We ran rev-vdW-DF2 on the reaction Ru(acac)2(CO)2* → Ru(CH3C(O)CHC(CH2)O)(acac)(CO)2* + H* on Ru(0001) precovered with 7.5 H per nm² (1.59 nm² cell, acac: acetylacetonate) and found that its C-H distance in the transition state (breaking bond) is 1.41 Å, its magnitude of the transition state's imaginary frequency (rigid slab) is 712 cm-1, its net Bader charge on the adsorbate in the transition state is -0.93 e and its zero-point correction to the forward barrier is -0.13 eV.

When the surface reaction CH3CHC(O)CCHC(ads) + O(ads) → CH2CHC(O)CCHC(ads) + OH(ads) on Mo(110) is calculated with rev-vdW-DF2, the C-H distance in the transition state (breaking bond) is 1.55 Å, the H-O distance in the transition state (forming bond) is 1.15 Å, the magnitude of the transition state's imaginary frequency (rigid slab) is 1081 cm-1, the net Bader charge on the adsorbate in the transition state is -2.89 e and the zero-point correction to the forward barrier is -0.15 eV.

We ran rev-vdW-DF2 on the bond scission of adsorbed CH3CHCH2 that gives CH2CHCH2* and H* on iridium (211) and found that its C-H distance in the transition state (breaking bond) is 1.38 Å, its magnitude of the transition state's imaginary frequency (rigid slab) is 544 cm-1, its net Bader charge on the adsorbate in the transition state is 0.01 e and its zero-point correction to the forward barrier is -0.10 eV.

We ran rev-vdW-DF2 on the bond scission of adsorbed CCCHO that gives CCCO* and H* on rhodium (211) and found that its C-H distance in the transition state (breaking bond) is 1.42 Å, its magnitude of the transition state's imaginary frequency (rigid slab) is 371 cm-1, its net Bader charge on the adsorbate in the transition state is -0.59 e and its zero-point correction to the forward barrier is -0.13 eV.